Calculated properties

intermetallic Ag<sub>3</sub>Cu<sub>4</sub>Al<sub>3</sub> [P3m1] by LAK (remark: doubtful) => electronic DOS in a window of about ±0.2 eV centered on the Fermi energy 0.190 states/eV per atom
PdNi<sub>3</sub>Ge<sub>2</sub>Si<sub>2</sub> [Pm] by DFT (PBE) (remark: doubtful) => electronic DOS in a window of about ±0.2 eV centered on the Fermi energy 0.302 states/eV per atom